Calculated properties

the reaction CH2C(N)NC* → CH2CN* + CN* on Al/Ru-terminated RuAl(110) was studied in rev-vdW-DF2, where its length of the breaking N-C bond in the transition state equals 2.28 Å, its ν_imag of the transition state (magnitude, slab frozen) equals 196 cm^-1, its net atomic Bader charges summed over the adsorbate in the transition state equals -1.54 e and its ZPE correction to the forward barrier equals -0.11 eV.